Calculated properties

With PBEsol+D3, we obtain for In2SnS5 [P1] an electron effective mass of 0.30 m0.